## Ga4As2BiP in I-4, -0.8% biaxial strain in the (110) plane
GFN1-xTB (tight binding) results
energy difference ΔE with respect to the unstrained lattice: 1.024 meV atom⁻¹
avg. in-plane stress (+ = tension): -0.775 GPa

## BiN<sub>2</sub>F<sub>5</sub> in Immm, +2.4% [010]/[100] shear strain
PET-OMAD-S+D3(BJ) (machine-learned potential) results
energy difference ΔE with respect to the unstrained lattice: 0.134 meV atom⁻¹
shear stress τ: 0.040 GPa

## ZnTe in P6422, +6.75% shear strain between [0001] and [1-100]
optB86b-vdW results
energy difference ΔE with respect to the unstrained lattice: 10.77 meV atom⁻¹
shear stress τ: 1.939 GPa

## wurtzite aluminium nitride in P6<sub>3</sub>mc, under uniaxial strain of +1% in the [0001] direction
SCAN+rVV10 results
energy difference ΔE with respect to the unstrained lattice: 1.031 meV atom⁻¹
uniaxial stress (+ tensile, − compressive): 3.566 GPa

## HfTeSe in C2/m, ε<sub>biax</sub> = +1.5% in the (100) plane
optB88-vdW results
energy difference ΔE with respect to the unstrained lattice: 4.165 meV atom⁻¹
avg. in-plane stress (+ = tension): 1.634 GPa

## tetragonal germanium oxide, uniaxial [110] strain of +2%, laterally clamped
r²SCAN+D3(BJ) results
energy difference ΔE with respect to the unstrained lattice: 5.770 meV atom⁻¹
uniaxial stress (+ tensile, − compressive): 9.681 GPa

## ordered YSc<sub>0.5</sub>In<sub>0.5</sub>N<sub>2</sub> in Cmmm, under uniaxial strain of -1% in the [010] direction
rVV10 results
energy difference ΔE with respect to the unstrained lattice: 0.987 meV atom⁻¹
uniaxial stress (+ tensile, − compressive): -2.186 GPa

## aluminium phosphide in P4<sub>2</sub>/mnm, ε<sub>biax</sub> = +1.5% in the (100) plane
DFT (r2SCAN) results
energy difference ΔE with respect to the unstrained lattice: 4.087 meV atom⁻¹
avg. in-plane stress (+ = tension): 2.087 GPa

## 27R-SiC in R3m, -1.5% uniaxial strain along [1-100]
DFT (r2SCAN) results
energy difference ΔE with respect to the unstrained lattice: 3.677 meV atom⁻¹
uniaxial stress (+ tensile, − compressive): -7.623 GPa

## SnHfO3 in R3m, -1.5% biaxial strain in the (0001) plane
DFT (PBEsol) results
energy difference ΔE with respect to the unstrained lattice: 5.995 meV atom⁻¹
avg. in-plane stress (+ = tension): -4.420 GPa

## cubic Sr2Si in Fm-3m, -0.8% biaxial strain in the (001) plane
DFT (r2SCAN) results
energy difference ΔE with respect to the unstrained lattice: 1.277 meV atom⁻¹
avg. in-plane stress (+ = tension): -0.638 GPa

## VW<sub>2</sub> intermetallic in I4/mmm, +4.5% [001]/[110] shear strain
MACE-MPA-0 (machine-learned potential) results
energy difference ΔE with respect to the unstrained lattice: 8.267 meV atom⁻¹
shear stress τ: 3.941 GPa

## B<sub>4</sub>PAsSb<sub>2</sub> in R3m, under uniaxial strain of -0.5% in the [11-20] direction
PET-OMAD-S+D3(BJ) (machine-learned potential) results
energy difference ΔE with respect to the unstrained lattice: 0.233 meV atom⁻¹
uniaxial stress (+ tensile, − compressive): -1.060 GPa

## ordered GaSe<sub>0.5</sub>S<sub>0.5</sub> in P3m1, uniaxial [1-100] strain of +1.5%, laterally clamped
r²SCAN+D3(BJ) results
energy difference ΔE with respect to the unstrained lattice: 1.778 meV atom⁻¹
uniaxial stress (+ tensile, − compressive): 1.634 GPa

## ordered PtSe<sub>0.5</sub>S<sub>0.5</sub> in Fmmm, under uniaxial strain of -2.25% in the [100] direction
PET-OMAD-S (machine-learned potential) results
energy difference ΔE with respect to the unstrained lattice: 3.428 meV atom⁻¹
uniaxial stress (+ tensile, − compressive): -2.433 GPa

## indium orthovanadate-III, under uniaxial strain of +1.6% in the [100] direction
DFT (r2SCAN) results
energy difference ΔE with respect to the unstrained lattice: 1.626 meV atom⁻¹
uniaxial stress (+ tensile, − compressive): 2.423 GPa

## Sc<sub>5</sub>Al<sub>2</sub>N<sub>7</sub> (scandium aluminum nitride) in R-3m, ε<sub>biax</sub> = +0.5% in the (0001) plane
DFT (r2SCAN) results
energy difference ΔE with respect to the unstrained lattice: 0.890 meV atom⁻¹
avg. in-plane stress (+ = tension): 2.690 GPa

## ZrS2Br2 in C2/m, +2% biaxial strain in the (001) plane, other dimensions held
r²SCAN+D3(BJ) results
energy difference ΔE with respect to the unstrained lattice: 5.717 meV atom⁻¹
avg. in-plane stress (+ = tension): 1.668 GPa

## Ga<sub>5</sub>InP<sub>5</sub>Sb in P3m1, ε<sub>biax</sub> = +1.2% in the (0001) plane
optB88-vdW results
energy difference ΔE with respect to the unstrained lattice: 3.266 meV atom⁻¹
avg. in-plane stress (+ = tension): 1.696 GPa

## Li<sub>2</sub>H<sub>4</sub>O<sub>2</sub>BrI in Pmm2, under uniaxial strain of -0.5% in the [001] direction
DFT (LDA) results
energy difference ΔE with respect to the unstrained lattice: 0.041 meV atom⁻¹
uniaxial stress (+ tensile, − compressive): -0.204 GPa

## zinc blende gallium(III) antimonide, +2.4% [001]/[110] shear strain
N12 results
energy difference ΔE with respect to the unstrained lattice: 1.911 meV atom⁻¹
shear stress τ: 0.930 GPa

## FrLiHgS<sub>2</sub> (francium lithium mercury sulfide) in I-4m2, +2.25% [110]/[001] shear strain
DFT (r2SCAN) results
energy difference ΔE with respect to the unstrained lattice: 0.593 meV atom⁻¹
shear stress τ: 0.318 GPa

## indium(II) sulfide in Pnnm, ε<sub>biax</sub> = -1.5% in the (010) plane
DFT (r2SCAN) results
energy difference ΔE with respect to the unstrained lattice: 2.095 meV atom⁻¹
avg. in-plane stress (+ = tension): -0.926 GPa

## GaAl2N2P in Cm, +1.2% biaxial strain in the (100) plane
DFT (PBEsol) results
energy difference ΔE with respect to the unstrained lattice: 3.326 meV atom⁻¹
avg. in-plane stress (+ = tension): 3.362 GPa

## aluminium in Fm-3m, under uniaxial strain of -2.4% in the [111] direction
LAK results
remark: doubtful: the k-mesh, or the interpolation on it, may be too coarse
energy difference ΔE with respect to the unstrained lattice: 4.224 meV atom⁻¹
uniaxial stress (+ tensile, − compressive): -4.290 GPa

## hcp gold, under uniaxial strain of -1% in the [11-20] direction
SevenNet-0 (machine-learned potential) results
energy difference ΔE with respect to the unstrained lattice: 0.191 meV atom⁻¹
uniaxial stress (+ tensile, − compressive): -0.351 GPa

## LaInTe<sub>2</sub> (lanthanum indium telluride) in R3m, under uniaxial strain of +2% in the [11-20] direction
DFT (PBEsol) results
energy difference ΔE with respect to the unstrained lattice: 1.175 meV atom⁻¹
uniaxial stress (+ tensile, − compressive): 0.519 GPa

## BaIrGe (barium iridium germanide) in P4/nmm, ε<sub>biax</sub> = -1.5% in the (001) plane
SevenNet-0 (machine-learned potential) results
energy difference ΔE with respect to the unstrained lattice: 2.036 meV atom⁻¹
avg. in-plane stress (+ = tension): -0.831 GPa

## SC16 gallium(III) arsenide, under uniaxial strain of +2% in the [001] direction
DFT (PBEsol) results
energy difference ΔE with respect to the unstrained lattice: 2.624 meV atom⁻¹
uniaxial stress (+ tensile, − compressive): 2.072 GPa

## Ni<sub>7</sub>Al intermetallic in I4/mmm, under biaxial strain of +1.5% in the (100) plane, other dimensions fixed
hybrid DFT (HSE06) results
remark: doubtful
energy difference ΔE with respect to the unstrained lattice: 1.924 meV atom⁻¹
avg. in-plane stress (+ = tension): 4.273 GPa

## YScGaN<sub>3</sub> (yttrium scandium gallium nitride) in P3m1, uniaxial [1-100] strain of +1.5%, laterally clamped
DFT (r2SCAN) results
energy difference ΔE with respect to the unstrained lattice: 2.674 meV atom⁻¹
uniaxial stress (+ tensile, − compressive): 4.927 GPa

## ordered Ba<sub>0.25</sub>Sr<sub>0.75</sub>O in Pm-3m, ε<sub>biax</sub> = +1% in the (001) plane
DFT (r2SCAN) results
energy difference ΔE with respect to the unstrained lattice: 2.027 meV atom⁻¹
avg. in-plane stress (+ = tension): 1.725 GPa